## monoclinic VSi<sub>2</sub>C<sub>3</sub> in Cm
PBEsol+DMFT results
largest local d moment surviving at long times in the paramagnet: 0.511 μB
largest instantaneous d-shell magnetic moment: 1.771 μB
ratio of the quasiparticle effective mass to the band mass: 1.372

## tetragonal CoPt<sub>6</sub>Al in P4/mmm
PBEsol+DMFT results
largest local d moment surviving at long times in the paramagnet: 1.697 μB
largest instantaneous d-shell magnetic moment: 1.932 μB

## WNiCoCu in F-43m, on the lattice of WRhCoCu
PBEsol+DMFT results
largest local d moment surviving at long times in the paramagnet: 0.629 μB
largest instantaneous d-shell magnetic moment: 1.550 μB
ratio of the quasiparticle effective mass to the band mass: 1.665

## Pt3Fe3Cu2 in Cmmm, on the lattice of Ni3Fe3Cu2
PBEsol+DMFT results
largest local d moment surviving at long times in the paramagnet: 2.192 μB
largest instantaneous d-shell magnetic moment: 2.529 μB

## rhombohedral Hf<sub>2</sub>Mn<sub>3</sub>Fe in R-3m
PBEsol+DMFT results
largest local d moment surviving at long times in the paramagnet: 0.782 μB
largest instantaneous d-shell magnetic moment: 2.159 μB
ratio of the quasiparticle effective mass to the band mass: 1.803

## Li3CuF6 in R3
PBEsol+DMFT results
largest local d moment surviving at long times in the paramagnet: 1.791 μB
largest instantaneous d-shell magnetic moment: 1.840 μB

## tetragonal MnCdNi<sub>2</sub> in I4/mmm, using the MnCdAl<sub>2</sub> cell parameters
PBEsol+DMFT results
largest local d moment surviving at long times in the paramagnet: 3.723 μB
largest instantaneous d-shell magnetic moment: 3.819 μB

## tetragonal VPt<sub>3</sub>Zn<sub>2</sub> in P4/mmm
PBEsol+DMFT results
largest local d moment surviving at long times in the paramagnet: 0.494 μB
largest instantaneous d-shell magnetic moment: 1.986 μB
ratio of the quasiparticle effective mass to the band mass: 1.287

## D03 Fe<sub>3</sub>Al, under uniaxial strain of -3.6% in the [111] direction
PBEsol+DMFT results
largest local d moment surviving at long times in the paramagnet: 2.164 μB
largest instantaneous d-shell magnetic moment: 2.506 μB

## Fe5Pt2PdNi2 in P4/mmm, -2.4% biaxial strain in the (100) plane
PBEsol+DMFT results
largest local d moment surviving at long times in the paramagnet: 2.456 μB
largest instantaneous d-shell magnetic moment: 2.713 μB

## TiMnSb in P4/nmm, +1.12% shear strain between [001] and [100]
PBEsol+DMFT results
largest local d moment surviving at long times in the paramagnet: 0.307 μB
largest instantaneous d-shell magnetic moment: 1.966 μB
ratio of the quasiparticle effective mass to the band mass: 1.376

## hexagonal RhGa<sub>2</sub>Al<sub>6</sub> in P-62m
PBEsol+DMFT results
largest local d moment surviving at long times in the paramagnet: 0.035 μB
largest instantaneous d-shell magnetic moment: 1.079 μB
ratio of the quasiparticle effective mass to the band mass: 1.006

## orthorhombic SrCoNiP<sub>2</sub> in F222, I-4m2 ordering
PBEsol+DMFT results
largest local d moment surviving at long times in the paramagnet: 0.329 μB
largest instantaneous d-shell magnetic moment: 1.436 μB
ratio of the quasiparticle effective mass to the band mass: 1.356

## monoclinic Mg<sub>4</sub>Cu<sub>2</sub>S<sub>5</sub>O in C2/m
PBEsol+DMFT results
largest local d moment surviving at long times in the paramagnet: 0.000 μB
largest instantaneous d-shell magnetic moment: 0.504 μB
ratio of the quasiparticle effective mass to the band mass: 1.010

## cubic Mo<sub>7</sub>Co in Im-3m
PBEsol+DMFT results
largest local d moment surviving at long times in the paramagnet: 0.926 μB
largest instantaneous d-shell magnetic moment: 1.771 μB
ratio of the quasiparticle effective mass to the band mass: 1.712

## MgRhCo2C in P4/mmm, +2.25% biaxial strain in the (001) plane
PBEsol+DMFT results
largest local d moment surviving at long times in the paramagnet: 0.531 μB
largest instantaneous d-shell magnetic moment: 1.481 μB
ratio of the quasiparticle effective mass to the band mass: 2.261